Computed values

formula	space group	case	theory	remark	result
aqueous-phase Si–N bond breaking by HF in silicon nitride modeled by the Si(NHSiH₃)(NH₂)₂-NH₂ cluster	-	3 further explicit waters, etchant at 1 mol/L, associative path	DLPNO-CCSD(T)/CBS//B3LYP-D4 plus ωB97M-V/SMD solvation	this method missed its lab check; ωB97M-V's Si-N barriers are far below those from measured etch rates	Δ‡G at 25 °C (greatest increase from the reactants or any preceding local minimum, counting those off the path) 21.0 kJ mol⁻¹; log10 of the pseudo-first-order Eyring rate constant per bond in s⁻¹ at 25 °C and 1 mol/L etchant 9.1
Ru (elemental ruthenium)	P6₃/mmc, #194	unsupported 0.68-nm-thick nanosheet with (11-20) faces, made, 5 atomic layers, with 5 H atoms/nm² adsorbed in an ordered layer on the top face, 300 K, current along [0001], by projection on atomic spheres	r2SCAN	magnetic here, unlike the bulk, perhaps spuriously; functionals differ widely on its moments	ballistic conductance projected onto the H adsorbate, normalized to the total 0.2 %; ballistic conductance projected onto layer 1 from the top, normalized to the total 18.1 %; ballistic conductance projected onto layer 2 from the top, normalized to the total 17.0 %; ballistic conductance projected onto layer 3 from the top, normalized to the total 19.9 %; ballistic conductance projected onto layer 4 from the top, normalized to the total 19.5 %; ballistic conductance projected onto layer 5 from the top, normalized to the total 25.4 %
H transfer to the surface (SiH₃CH₃* → SiH₂CH₃* + H*) on the Si-terminated TaSi₂(10-12) slab with a preadsorbed F layer of 15.7 atoms nm⁻²	-	1.53 nm² cell	RPBE//rev-vdW-DF2	the layer has a lower arrangement that the search missed; the surface itself rearranges; counts from the reactant's rearranged layer; the search may have missed a lower arrangement of the layer; may include a further rebuilding of the surface; any barrier to entering the layer is left out	apparent activation energy relative to the gas-phase reactant 1.32 eV
amorphous LaAlO3	-	one H2 molecule, at one cell's lowest site, centred 2.4 Å from the nearest atom of the undisturbed glass, closest contact H to O 2.29 Å	rev-vdW-DF2 on r²SCAN+rVV10 geometries	not checked against measurements; a learned potential made the glass	solution energy (relative to the free gas, negative if bound) 0.15 eV
W(NH₂)₃F₃ + NH₃ → W(NH₂)₄F₂ + HF (gas-phase protonolysis)	-	-	transition-state theory with Eckart tunneling on ωB97M-V//ωB97X-D3(BJ)	this method missed its lab check on rates	common logarithm of the limiting high-pressure reaction probability per collision at 100 °C -16.6; common logarithm of the limiting high-pressure reaction probability per collision at 200 °C -14.1; common logarithm of the limiting high-pressure reaction probability per collision at 300 °C -12.4; common logarithm of the limiting high-pressure reaction probability per collision at 400 °C -11.3
dissociation of adsorbed CHOH into adsorbed HCO and H on the Hf/N-terminated HfN(100) surface	-	-	r²SCAN+rVV10//rev-vdW-DF2	the same calculation in rev-vdW-DF2 missed its lab check	activation barrier relative to the adsorbed reactant 0.61 eV
bare C-type In₂O₃(111)	-	band of the symmetric Mo-O stretch of O bonded to In and Mo (one mode per cell) at the reacting site after the step MoO2Cl2 → MoO2Cl* + Cl*, 1.8 nm² cell	r²SCAN+rVV10	other bonds also changed, which the equation doesn't show; the product may have lower forms	mean internuclear distance r of the bonds taking part in the stretch 1.738 Å
a single Au adatom on Pt(111) under 3% of biaxial compression	-	-	r²SCAN+rVV10	this method missed its lab check on metal adatoms; the adatom is partly embedded, or the surface buckles under it; probably depends on the cell's size; the program warned about an electronic state	E_ads (vs. isolated atom, negative = bound) -3.224 eV
polar Pca2₁ phase of Hf₀.₅Zr₀.₅O₂ with 6.25 cat.% Al and Cl on 3.12% of anion sites	-	stress-free, one quasi-random Hf15Zr15Al2O62Cl2 cell	HSE06	not checked against measurements	cell parameter a 5.332 Å; cell length b 5.046 Å; c-axis length 5.091 Å
bare (100)-oriented germanium surface with asymmetric dimers in a primitive (2×2) pattern	-	N atom (bonded to N and C, and to Ge of the surface) of intact adsorbed benzotriazole, coverage 0.78 per nm²	HSE06 ΔSCF on r²SCAN+rVV10 geometries	its lab check passed, but had no case like this; less sure, as electrons probably drifted into a level that the hole pulls down	N 1s binding energy (referenced to the vacuum level of the adsorbate-free surface, calibrated to one measured line) 405.78 eV
amorphous Ga-Zn-O with Ga:Zn = 1:2	-	O atom (of a hydroxyl; neighbours Zn at 2.00 Å (which has 4 O), Zn at 2.05 Å (4 O), Zn at 2.34 Å (5 O); H at 0.981 Å; 0.98 Å from the defect) at interstitial H (charge +1; as a hydroxyl; nearest metals Zn at 2.3 Å, Zn at 2.4 Å, Ga at 2.6 Å, Zn at 2.7 Å and Zn at 3.1 Å)	r²SCAN with half a core hole	such values missed their lab check; a learned potential made the glass; includes a lasting rearrangement of the glass	shift in the O K-edge absorption threshold with respect to the same atom without the defect 1.47 eV; O K-edge XAS spectral centroid relative to that of the same atom in the absence of the defect 1.13 eV
Sr₅Ti₄O₁₃ in the Ruddlesden-Popper structure with 2 substitutional Ca on the Sr sublattice per 2-formula-unit cell	-	lowest arrangement found, stress-free, space group Cc, the ideal Ruddlesden-Popper cell's axes a ≤ b, single domain at 0 K and fixed strain	PBEsol	the same calculation in r2SCAN+rVV10 missed its lab check; the cell is polar, so this may be a frozen ferroelectric's response	differential permittivity along b averaged over fields from −1 to +1 MV/cm 154; field-induced polarization at 1 MV/cm along the b axis, for the stiffer field polarity 12.74 μC/cm²; volumetric capacitive energy density at 1 MV cm⁻¹ along b, for the field sign giving the smaller induced polarization 4.45 J/cm³; field-induced polarization at 1 MV/cm along b in the softer sense 14.42 μC/cm²; stored energy density U under an electric field of 1 MV/cm in the more polarizable sense along b 5.10 J/cm³